* As1 Ge1 O6 Y1 (P312, trigonal), temperature: 300: Boltzmann equation in PET-MAD, on a structure that the potential relaxed and DFT didn't direction-averaged lattice thermal conductivity at 300 K from the phonon BTE with a machine-learning interatomic potential 15.44 W m-1 K-1, MLIP-BTE lattice thermal conductivity κ_L in the best-conducting direction at 300 K 16.86 W m-1 K-1, Boltzmann-transport lattice thermal conductivity κ_l along the poorest-conducting direction at 300 K from a machine-learned force field 12.59 W m-1 K-1, ratio of κ_L along the most conductive direction to that along the least conductive at 300 K (Boltzmann transport, ML interatomic potential) 1.34, directionally averaged lattice thermal conductivity κ_L of the isotopically pure crystal at 300 K from the phonon BTE with an ML potential 15.58 W m-1 K-1, average phonon broadening relative to mode frequency at 300 K from the BTE with a machine-learning force field 0.95 %
* As8 Ba11 Si2 (Iba2, orthorhombic), temperature: 300: Boltzmann equation in PET-MAD, on a structure that the potential relaxed and DFT didn't direction-averaged lattice thermal conductivity at 300 K from the phonon BTE with a machine-learning interatomic potential 0.37 W m-1 K-1, MLIP-BTE lattice thermal conductivity κ_L in the best-conducting direction at 300 K 0.39 W m-1 K-1, Boltzmann-transport lattice thermal conductivity κ_l along the poorest-conducting direction at 300 K from a machine-learned force field 0.35 W m-1 K-1, ratio of κ_L along the most conductive direction to that along the least conductive at 300 K (Boltzmann transport, ML interatomic potential) 1.10, directionally averaged lattice thermal conductivity κ_L of the isotopically pure crystal at 300 K from the phonon BTE with an ML potential 0.37 W m-1 K-1, average phonon broadening relative to mode frequency at 300 K from the BTE with a machine-learning force field 4.29 %
* Dy2O3 (Ia-3), temperature: 300: Boltzmann equation in PET-OMat, on a structure that the potential relaxed and DFT didn't direction-averaged lattice thermal conductivity at 300 K from the phonon BTE with a machine-learning interatomic potential 10.68 W m-1 K-1, MLIP-BTE lattice thermal conductivity κ_L in the best-conducting direction at 300 K 10.68 W m-1 K-1, Boltzmann-transport lattice thermal conductivity κ_l along the poorest-conducting direction at 300 K from a machine-learned force field 10.68 W m-1 K-1, ratio of κ_L along the most conductive direction to that along the least conductive at 300 K (Boltzmann transport, ML interatomic potential) 1.00, directionally averaged lattice thermal conductivity κ_L of the isotopically pure crystal at 300 K from the phonon BTE with an ML potential 10.71 W m-1 K-1, average phonon broadening relative to mode frequency at 300 K from the BTE with a machine-learning force field 1.60 %
* Be13 Li1 Lu1 Pt3 (P3m1, trigonal), temperature: 300: Boltzmann equation in PET-MAD, on a structure that the potential relaxed and DFT didn't direction-averaged lattice thermal conductivity at 300 K from the phonon BTE with a machine-learning interatomic potential 3.60 W m-1 K-1, MLIP-BTE lattice thermal conductivity κ_L in the best-conducting direction at 300 K 4.09 W m-1 K-1, Boltzmann-transport lattice thermal conductivity κ_l along the poorest-conducting direction at 300 K from a machine-learned force field 2.63 W m-1 K-1, ratio of κ_L along the most conductive direction to that along the least conductive at 300 K (Boltzmann transport, ML interatomic potential) 1.55, directionally averaged lattice thermal conductivity κ_L of the isotopically pure crystal at 300 K from the phonon BTE with an ML potential 3.62 W m-1 K-1, average phonon broadening relative to mode frequency at 300 K from the BTE with a machine-learning force field 1.85 %
* Al1 As1 Se1 Zn1 (R3m, rhombohedral), temperature: 300, grain: 20: Boltzmann equation in PET-MAD, on a structure that the potential relaxed and DFT didn't direction-averaged lattice thermal conductivity at 300 K from the phonon BTE with a machine-learning interatomic potential 19.05 W m-1 K-1, MLIP-BTE lattice thermal conductivity κ_L in the best-conducting direction at 300 K 20.04 W m-1 K-1, Boltzmann-transport lattice thermal conductivity κ_l along the poorest-conducting direction at 300 K from a machine-learned force field 17.06 W m-1 K-1, ratio of κ_L along the most conductive direction to that along the least conductive at 300 K (Boltzmann transport, ML interatomic potential) 1.18, directionally averaged lattice thermal conductivity κ_L of the isotopically pure crystal at 300 K from the phonon BTE with an ML potential 19.81 W m-1 K-1, average phonon broadening relative to mode frequency at 300 K from the BTE with a machine-learning force field 0.69 %
* CaPtO3 (Cmcm), temperature: 300: Boltzmann equation in PET-MAD, on a structure that the potential relaxed and DFT didn't direction-averaged lattice thermal conductivity at 300 K from the phonon BTE with a machine-learning interatomic potential 28.07 W m-1 K-1, directionally averaged lattice thermal conductivity κ_L of the isotopically pure crystal at 300 K from the phonon BTE with an ML potential 28.51 W m-1 K-1, average phonon broadening relative to mode frequency at 300 K from the BTE with a machine-learning force field 0.71 %, proportion of lattice thermal conductivity due to interband phonon tunnelling at 300 K (Boltzmann transport, machine-learned interatomic potential) 0.64 %, 4ph share of the total scattering rate of heat-carrying phonons at 300 K (phonon BTE with an ML potential) 5.0 %, MFP below which phonons contribute 50% of κ_lat at 300 K (ML potential, BTE) 48.5 nm
* Ga4 N2 O3 (P6₃/mmc, hexagonal), temperature: 300: Boltzmann equation in PET-MAD, on a structure that the potential relaxed and DFT didn't direction-averaged lattice thermal conductivity at 300 K from the phonon BTE with a machine-learning interatomic potential 9.32 W m-1 K-1, MLIP-BTE lattice thermal conductivity κ_L in the best-conducting direction at 300 K 10.66 W m-1 K-1, Boltzmann-transport lattice thermal conductivity κ_l along the poorest-conducting direction at 300 K from a machine-learned force field 6.64 W m-1 K-1, ratio of κ_L along the most conductive direction to that along the least conductive at 300 K (Boltzmann transport, ML interatomic potential) 1.61, directionally averaged lattice thermal conductivity κ_L of the isotopically pure crystal at 300 K from the phonon BTE with an ML potential 9.50 W m-1 K-1, average phonon broadening relative to mode frequency at 300 K from the BTE with a machine-learning force field 2.88 %
* In1 P3 Sn1 Zn1 (C222, orthorhombic), temperature: 300: Boltzmann equation in PET-MAD, on a structure that the potential relaxed and DFT didn't direction-averaged lattice thermal conductivity at 300 K from the phonon BTE with a machine-learning interatomic potential 33.35 W m-1 K-1, MLIP-BTE lattice thermal conductivity κ_L in the best-conducting direction at 300 K 35.50 W m-1 K-1, Boltzmann-transport lattice thermal conductivity κ_l along the poorest-conducting direction at 300 K from a machine-learned force field 30.17 W m-1 K-1, ratio of κ_L along the most conductive direction to that along the least conductive at 300 K (Boltzmann transport, ML interatomic potential) 1.18, directionally averaged lattice thermal conductivity κ_L of the isotopically pure crystal at 300 K from the phonon BTE with an ML potential 36.21 W m-1 K-1, average phonon broadening relative to mode frequency at 300 K from the BTE with a machine-learning force field 0.37 %